DFT results

[r²SCAN+rVV10] Cu5O6 in C2/m: formation energy per atom = -0.7 eV atom⁻¹
[r²SCAN] AlNbWO7 in R3, #146: formation energy per atom = -2.7 eV atom⁻¹
[r²SCAN+rVV10] Rb2CuBeCl6 in P21/m: formation energy per atom = -1.6 eV atom⁻¹
[r²SCAN+rVV10] Os2OCl8 in P-1, #2: formation energy per atom = -0.7 eV atom⁻¹
[HSE06+D3] AsPTe3 in P1, #1: formation energy per atom = 0.1 eV atom⁻¹
[r²SCAN+rVV10] Ca3N2 in R-3c: formation energy per atom = -1.0 eV atom⁻¹; vs measured: Ca3N2 (Ia-3): formation enthalpy -108.2 kcal/mol (298 K)
[r²SCAN] RbCr2OS2 in Pmma, #51: formation energy per atom = -1.5 eV atom⁻¹
[r²SCAN+U] CsFe2F7 in Cmcm, #63: formation energy per atom = -2.8 eV atom⁻¹